Calculated properties

Q: What does HSE06 ΔSCF on r2SCAN geometries give for an In atom (with a share of the trapped electrons; neighbours O at 2.13, 2.19, 2.19 and 2.22 Å; nearest metal In at 3.01 Å; 1.68 Å from the defect) at an O vacancy (charge 0; the missing O was bonded to 3 In; nearest metals In at 1.7 Å, In at 1.9 Å, In at 2.0 Å, In at 3.6 Å and Zn at 3.7 Å) in amorphous In-Ga-Zn-O (In:Ga:Zn = 3:1:1) (remark: not checked against measurements; a learned potential made the glass)?
A: The indium 3d core-level binding energy minus its mean value in the film without defects is -0.10 eV.